DFT results

SrCl$_2$·2H$_2$O (C2/c), (001) face, terminated by H over O and H, from the bulk band edges by DFT-HSE06 -> E$_{vac}$ − E$_{CBM}$ 1.3 eV
m-zirconia, Si-Y pair (SiZr–YZr) by DFT-HSE06 -> magnetic moment (q = 0) 1 Bohr magnetons, magnetic moment (q = -1) 0 Bohr magnetons